First-principles data

## cubic Am1 Mn1 O6 Ra1 Sr1 (F-43m)
r²SCAN+U results
ΔE to next VB (same spin): 0.41 eV

## Ba2Pd6P3 (P-62m)
r2SCAN results
abs. cross section per particle volume (small sphere in water, 400–700 nm): 17 μm²/μm³
abs. cross section per particle volume (small sphere in water, 700–1350 nm): 5.6 μm²/μm³

## orthorhombic potassium lithium chromium hydride KLi2CrH6 (Pnnm)
r2SCAN results
energy above the ground-state hull: 50 meV per atom
cohesive energy of the solid: 2.43 eV per atom
mass density: 1.74 g/cc

## triclinic C17H13FO4S (P-1)
r²SCAN+rVV10 results
CBM effective mass: 7.90 m0

## tetragonal magnesium germanide Mg3Ge2 (P43212)
r2SCAN results
⟨V_Bader⟩(Mg): 7.3 Å^3
⟨V_Bader⟩(Ge): 38.2 Å^3

## rhombohedral C4 Mn3 O12 Tl1 (R32)
r²SCAN+U results
⟨V_Bader⟩(Tl): 20.6 Å^3
⟨V_Bader⟩(Mn): 10.1 Å^3
⟨V_Bader⟩(C): 3.1 Å^3
⟨V_Bader⟩(O): 13.7 Å^3

## rhombohedral rubidium silver iridium chloride RbAg2IrCl6 (R-3)
r²SCAN+rVV10 results
shortest Ir–Cl bond length: 2.35 Å
shortest Ag–Cl bond length: 2.68 Å
shortest Rb–Cl bond length: 3.26 Å

## hexagonal Ba-Ni-Au compound BaNi3Au2 (P6/mmm)
r2SCAN results
mean Bader effective charge Q_B of Ba: 1.27 e
mean Bader effective charge Q_B of Ni: 0.03 e
mean Bader effective charge Q_B of Au: -0.68 e

## tetragonal lanthanum nickel gallium arsenide LaNi2GaAs (P4/nmm)
r2SCAN results
color coordinate L*: 72
CIELAB a*: 1
b* coordinate in CIELAB colour space: 2
C* (CIELAB color): 2

## monoclinic rubidium lead chloride Rb2Pb3Cl8 (C2/m)
r²SCAN+rVV10 results
volume per atom: 35.9 Å3/atom

## hexagonal cesium thallium yttrium sulfide CsTlY2S4 (P-6m2)
r²SCAN+rVV10 results
electric field gradient V_zz at Cs: -18.9 ×10²¹ V/m²
asymmetry parameter of the electric field gradient at Cs: 0.00
magnitude of e²qQ/h at the Cs site: 1.57 MHz
frequency of the uppermost Cs NQR line: 0.336 MHz
electric field gradient V_zz at Tl: -7.99 ×10²¹ V/m²
asymmetry parameter of the electric field gradient at Tl: 0.00

## UNi4Al (F-43m)
r2SCAN results
⟨V_Bader⟩(U): 18.8 Å^3
⟨V_Bader⟩(Ni): 12.6 Å^3
⟨V_Bader⟩(Al): 11.0 Å^3

## PdSbF6 (Fm-3m)
r2SCAN results
abs. cross section per particle volume (small sphere in water, 400–700 nm): 8.4 μm²/μm³
abs. cross section per particle volume (small sphere in water, 700–1350 nm): 32 μm²/μm³

## monoclinic rubidium sodium copper bromide Rb2NaCu2Br6 (C2/m)
r2SCAN results
average copper spin moment with its induced spin polarisation included: 0.50 μ_B

## LaAgAs2 (Fmm2)
r2SCAN results
⟨V_Bader⟩(La): 21.7 Å^3
⟨V_Bader⟩(Ag): 18.4 Å^3
⟨V_Bader⟩(As): 25.6 Å^3

## Ag4Mn3Te8 (R-3m)
r²SCAN+rVV10 results
bare plasma frequency ω_pl: 3.35 eV
rms electron group velocity at E_F: 4.69 ×10⁵ m/s
resistivity–mean free path product (ρλ): 22.0 ×10⁻¹⁶ Ω m²
ħω_p,min: 3.21 eV
largest intraband plasma frequency: 3.41 eV
figure of merit ρλ along the optimal transport axis: 21.2 ×10⁻¹⁶ Ω m²